First-principles data

a free-standing (100) film of 6 cation layers cut from monoclinic (P21/c) Hf0.5Zr0.5O2, Hf and Zr in alternate planes, with 1 HCl taken up on each face per 27 Å² cell / r2SCAN+rVV10 (remark: not checked against measurements; sensitive to the arrangement of H) / average bond length of OH bonded to 2 cations on the surface with the higher vacuum level: 2.08 Å / average Bader charge of OH bonded to 2 cations on the surface with the higher vacuum level: -0.65 e
polar o-phase (Pca21) ZrO2 (101) film with 8 layers of metal ions and vacuum on both sides, polar c axis, coverage of 1 NH3 per 37 Å² on each face / r2SCAN+rVV10 (remark: not checked against measurements; it may have no barrier to the lower form; only metastable) / mean bond length ⟨d⟩ between OH and its 2 cation neighbours on the face with negative bound charge: 2.22 Å / mean atoms-in-molecules (AIM) charge of OH shared by 2 cations on the negatively poled face: -0.70 e